trigonal Ag$_{11}$Mg$_{11}$Fe$_3$AlO$_3$F$_{39}$ (P3) / r2SCAN meta-GGA / energy lowering from the trial's own spin structure to the most stable one found, whether collinear or non-collinear: 0.0 meV per magnetic atom / non-collinear energy gain ΔE at fixed cell and atomic positions: 0.0 meV per magnetic atom / energy gain of noncollinear order over the lowest collinear state: 0.0 meV per magnetic atom / E(lowest coplanar or collinear) − E(noncoplanar): 0.0 meV per magnetic atom / energy of the FM state above the lowest magnetic order (collinear or noncollinear): 192 meV per magnetic atom / net magnetization after relaxing the spin orientations: 0.07 T
NiCuAuSe (P21/m) / r²SCAN+rVV10 / ΔH$_f$: -0.15 eV per atom
rhombohedral BiNi$_3$O$_6$ (R-3m) / r²SCAN+U+rVV10 / site magnetic moment (max.): 1.05 Bohr magnetons / volume magnetization μ$_{0M}$: 0.00 T / lowest energy among non-FM spin configurations, referenced to FM: -15 meV per magnetic atom
orthorhombic Y$_2$MgMoO$_6$ (Pmmn) / r²SCAN+U / cell volume per atom: 13.2 Å³/atom
rhombohedral ScNi$_4$Al$_3$(0001) surface (R-3m), no spin / r2SCAN meta-GGA / surface energy: 1.75 J/m²
Fe2GeO5 (P-1), (011) surface / r2SCAN meta-GGA / surface energy: 1.00 J/m²
orthorhombic Ti$_2$SnO$_6$ (Pca2$_1$) / r²SCAN+rVV10 / ΔH$_f$: -2.89 eV per atom
rhombohedral P$_4$S$_{10}$ (R3) / TASK / theoretical E$_g$^dir − E$_g$ (TASK): 0.03 eV
Fe3Co4 (C2/m), (40-1) surface / r2SCAN meta-GGA / surface energy: 2.58 J/m²
monoclinic LiMgGaAlPbBi (Pm) / r2SCAN meta-GGA / ΔH$_f$: -0.19 eV per atom
trigonal Tl$_6$Ba$_6$Hf$_4$IrTa$_7$O$_{36}$ (P-3m1) / r2SCAN meta-GGA / cell volume per atom: 13.7 Å³/atom
MoO(OH) (Pmn21) / r²SCAN+U / magnetization M: 0.00 Bohr magnetons per atom
monoclinic WMoN$_4$ (Pc), no spin / r2SCAN meta-GGA / cell volume per atom: 9.4 Å³/atom
orthorhombic CuIrO$_2$ (Pmmm) / r2SCAN meta-GGA / ΔH$_f$: -0.60 eV per atom
tetragonal Pd$_4$Hg$_3$Te$_2$ (P-4m2) / r²SCAN+rVV10 / volumetric mass density: 10.50 g/cc / cohesive energy E$_c$: 2.93 eV per atom / N(E$_F$): 0.47 per eV per atom
monoclinic GeAs$_2$S$_5$ (P2$_1$/c) / r²SCAN+rVV10 / cell volume per atom: 24.7 Å³/atom